First-principles data

| compound | case | functional | remark | result |
|---|---|---|---|---|
| a-InGaZnO₄ obtained at a quenching rate of 3 K ps⁻¹ | Ga atom (bonded to 4 O; 3.44 Å from the defect) at an O vacancy (charge 0; the missing O was bonded to 1 Ga and 3 Zn; nearest metals Ga at 1.6 Å, Zn at 1.8 Å, Zn at 1.8 Å, Zn at 3.1 Å and Ga at 3.4 Å) | DFT (r2SCAN) | such values missed their lab check; a learned potential made the glass | quadrupole coupling C_Q of ⁷¹Ga 33.4 MHz; field-gradient asymmetry η 0.76 |
| Ga₂O₃ (amorphous) | Ga atom (bonded to 5 O; 3.54 Å from the defect) at interstitial H (charge +1; as a hydroxyl; nearest metals Ga at 2.5 Å, Ga at 2.6 Å, Ga at 2.9 Å, Ga at 3.0 Å and Ga at 3.3 Å) | LAK on r2SCAN geometries | such values missed their lab check; a learned potential made the glass; the sign means little, as η is near 1 | quadrupole coupling C_Q of ⁷¹Ga -17.9 MHz |